First-principles data

[r²SCAN+D3(BJ)] (010) orthorhombic BaO₃ surface (space group Aea2), t_film = 7.1 Å: surface energy σ = 0.49 J/m^2
[r²SCAN+SOC] Pd2AgSn (space group Fm-3m), (110) surface, 4.5 Å film: surface energy σ = 0.97 J/m^2
[LDA] (001) orthorhombic AuAg surface (space group Pmma), t_film = 20.0 Å (remark: doubtful: it includes the strain energy of another functional's geometry): surface energy σ = 1.20 J/m^2
[PBEsol] (110) orthorhombic HfTiNbSi₆ surface (space group Imm2), t_film = 4.6 Å: surface energy σ = 1.66 J/m^2
[PBEsol] (111) cubic Cs₂WBr₆ surface (space group Fm3̄m), t_film = 12.2 Å: surface energy σ = 0.08 J/m^2
[r²SCAN+SOC] alpha-Rb2Te (space group Pnma), (001) surface, 10.9 Å film (remark: doubtful: it includes the strain energy of another functional's geometry): surface energy σ = 0.21 J/m^2
[HSE06] (101̄0) trigonal Mg₃Pd₄Al₂ surface (space group P3̄m1), t_film = 11.3 Å (remark: doubtful: it includes the strain energy of another functional's geometry): surface energy σ = 1.39 J/m^2
[optB88-vdW] (112̄0) hexagonal Rh₂Zn₄GeSi surface (space group P6̄m2), t_film = 6.1 Å (remark: doubtful: it includes the strain energy of another functional's geometry): surface energy σ = 1.24 J/m^2
[HSE06] (100) tetragonal LaNiRuGe₂ surface (space group I4̄m2), t_film = 8.1 Å (remark: doubtful: it includes the strain energy of another functional's geometry): surface energy σ = 1.49 J/m^2
[PET-MAD-S 1.6 (machine-learned potential)] (110) tetragonal Pd₂GeSi surface (space group P4mm), t_film = 19.3 Å: surface energy σ = 0.70 J/m^2
[HSE06] (110) tetragonal Sc₅CoNi₄ surface (space group P4/mmm), t_film = 6.6 Å (remark: doubtful: it includes the strain energy of another functional's geometry): surface energy σ = 1.55 J/m^2
[r2SCAN] VCo3 (space group R-3m), (0001) surface, 13.9 Å film (remark: doubtful): surface energy σ = 1.81 J/m^2
[PBEsol] Mg4Pd5Au (space group P4/mmm), (110) surface, 9.1 Å film: surface energy σ = 1.21 J/m^2
[AM05] (101) tetragonal Pd₅AgZn₄ surface (space group P4/mmm), t_film = 11.4 Å (remark: doubtful: it includes the strain energy of another functional's geometry): surface energy σ = 1.94 J/m^2
[r2SCAN] (110) tetragonal CaSc₄Ni₅ surface (space group P4/mmm), t_film = 9.0 Å: surface energy σ = 1.27 J/m^2
[r2SCAN] (101) tetragonal TiTaSi surface (space group P4/nmm), t_film = 9.6 Å: surface energy σ = 2.85 J/m^2